Computed values

r2SCAN gives a film with its surfaces parallel to the (11$\bar{2}$0) planes of Zr$_{4}$CSb$_{2}$As (ca. 7 Å thick, outermost antimony exchanged for tin) a work function φ of 3.86 eV.

WC gives a rhombohedral SrCu$_{2}$Sn(11$\bar{2}$0) slab (space group R$\bar{3}$m, no. 166) (8.9 Å thick film) a work function φ of 3.66 eV.